1. oxygen vacancy near the a-ZrO2/a-Al2O3 interface, layer: amorphous ZrO2, distance from interface 1: 1.8 Å, bonded atoms: 4 Zr: r2SCAN (remark: one site in one model; a lower structure may be missing; the same calculation in HSE06 missed its lab check) effective correlation energy U (charge +1) 0.13 eV